Computed values

When a suspended 12-cation-layer-thick TiO$_{2}$ membrane cut parallel to the (110) plane of anatase (I41/amd) (H$_{2}$O uptake: 3 per 25 Å² per face) is calculated with r2SCAN+rVV10 (remark: not checked against measurements), the surface stress along the 5.34 Å cell edge (tensile positive) is 0.22 N/m, the surface stress f$_{⊥}$ (perpendicular to the 5.34 Å cell edge, positive for tension) is 0.53 N/m and the absolute off-diagonal component of the surface stress tensor, with one axis along the 5.34 Å cell edge is 0.82 N/m.